{"formula": "gaseous ScH(OiPr)2", "case": "name: hydridodiisopropoxoscandium", "xc": "ωB97M-V without VV10//ωB97X-D3(BJ)", "total dipole moment [D]": 3.05}
{"formula": "gaseous Ce2(dme)3(hfac)6", "case": "from the crystal structure (P21/c, Z = 2, primitive cell), disordered in reality, modelled as ordered", "xc": "rev-vdW-DF2", "total dipole moment [D]": 6.79, "mean r(Ce–O) [Å]": 2.546}